Calculated properties

Task: estimate the Boltzmann transport in two models of scattering (r²SCAN's bands fitted to HSE06's, with spin-orbit coupling) result for monoclinic Au$_2$SbAsTe$_2$ in #14 (temperature: 600, bands: hse06, doping: 19).
Answer: two-signed Seebeck coefficient at 600 K -92 μV/K

Task: estimate the Boltzmann transport in two models of scattering (r²SCAN's bands fitted to HSE06's, with spin-orbit coupling) result for ScRhSe3 in R3c (temperature: 600, bands: hse06, doping: 21).
Answer: two-signed Seebeck coefficient at 600 K 0.0 μV/K